Calculations on MgCdCuO3 (Cm) with DFT (PBEsol) yield a net moment of 0.1 μB/atom.

Calculations on a sheet of PbGeCTe (P3m1) (1 layer) with PET-OMat-S (machine-learned potential) (remark: doubtful: it includes the strain energy of another functional's geometry) yield an energy of formation of 0.4 eV/atom.

Calculations on a sheet of TiSnS2Se2 (P2/m) (2 layers) with DFT (LDA) yield a density of states within about 0.2 eV of the Fermi level of 0.259 states/eV per atom.

With DFT (r2SCAN), we obtain for S substituting for N in a sheet of BN (1 in 16) a lattice constant a of 2.503 Å, a height between the outermost atoms of 1.527 Å, a mean distance from the doped site to its 3 nearest neighbours of 1.905 Å and a change in area per atom of 0.193 %.

With DFT (PBE), we obtain for a (101̄0) slab of FeNi (R3̄m, #166) (3.6 Å thick layer) (remark: doubtful: it includes the strain energy of another functional's geometry) a surface energy of 2.6 J/m2.

With DFT (PBEsol), we obtain for a (101̄0) slab of WTa₂N₃ (P6̄2m, #189) (13.4 Å thick layer) a work function of 4.6 eV.

With HSE06@PBE, we obtain for a (010) slab of SnGeSTe (Cm, #8) (6.3 Å thick layer) a calculated band gap of 0.9 eV.

With PBEsol+D3(BJ), we obtain for a sheet of BiSbTe3 (R3m) (3 layers) (remark: doubtful) an ionization energy of 4.7 eV.

Calculations on Co₂MnWP₂ (Pmn2₁, #31) with DFT (r2SCAN) yield a net moment of 0.8 μB/atom.

Calculations on Cu₂YGe₂ (I4/mmm, #139) with PET-OMat-S (machine-learned potential) yield a volume of 17 Å³/atom.

As measured, ZnS (cubic, F-43m) has an electron affinity of 3.9 eV (298 K). With DFT (LDA), we obtain for a (101̄0) slab of 2H-ZnS (6.6 Å thick layer) an electron affinity of 4.0 eV.

Calculations on HfNiSi2 (Pmn21) with DFT (PBEsol) yield a lattice constant a of 3.830 Å, a lattice constant b of 5.616 Å and a lattice constant c of 5.128 Å.

Measurements on the (111) surface of Mo (Im-3m) find a work function of 4.3 eV (single crystal, (111) face, thermionic emission). Calculations on the (111) surface of Mo (Im-3m) (4.5 Å film) with SCAN (remark: doubtful) yield a work function of 3.9 eV.

Calculations on Al4Sb3As (P-43m) with PBE+D3(BJ) (remark: doubtful: it includes the strain energy of another functional's geometry) yield an energy of mixing from AlSb and AlAs in the F-43m structure of 23.58 meV/atom.

Calculations on ZrHf₇Si₈ (C2, #5) with DFT (PBE) yield a density of 9.463 g/cm³, a mean distance to the nearest neighbour of 2.572 Å, a lattice constant a of 8.357 Å, a lattice constant b of 9.855 Å, a lattice constant c of 7.453 Å and a β of the conventional cell of 116.5 °.

With DFT (PBEsol), we obtain for a (010) slab of CrCdTe₂ (R3m, #160) (6.7 Å thick layer) a density of states within about 0.2 eV of the Fermi level of 0.386 states/eV per atom, a spin polarisation near the Fermi level of 100 % and a largest spin moment on one atom of 3.476 μB.

With DFT (r2SCAN), we obtain for a (112̄0) slab of GaInTe₂ (R3̄m, #166) (8.5 Å thick layer) (remark: doubtful: it includes the strain energy of another functional's geometry) a surface energy of 0.2 J/m2.

When bulk MgTe (β, wurtzite, P63mc) is measured, the band gap is 3.49 eV (direct). Calculations on a (101̄0) slab of wurtzite MgTe (7.9 Å thick layer) with PBE+D3(BJ) yield a calculated band gap of 2.6 eV.

With DFT (PBE), we obtain for HfZnO₃ (C2/m, #12) a volume of 13 Å³/atom.

Calculations on a (001) slab of MoW₂ (I4/mmm, #139) (4.7 Å thick layer) with DFT (PBEsol) yield a surface energy of 4.5 J/m2.

Calculations on a (112̄0) slab of Bi₂Pt₂ScLu (R3m, #160) (9.3 Å thick layer) with DFT (PBE) yield a surface energy of 1.0 J/m2.

With PBE0+D3(BJ), we obtain for a (010) slab of Ag₂Na₃Cl₅ (Immm, #71) (11.0 Å thick layer) a calculated smallest direct gap of 4.355 eV.

With DFT (PBE), we obtain for V₂ScCs₃O₈ (P3̄m1, #164) an energy of formation of -2.6 eV/atom.

With DFT (PBE), we obtain for a substitutional carbon dopant in diamond cubic Si (Fd3̄m, #227) (1.85% C substitution) a lattice constant a of 5.429 Å, a mean distance from the doped site to its 4 nearest neighbours of 2.040 Å and a change in volume per atom of -2.182 %.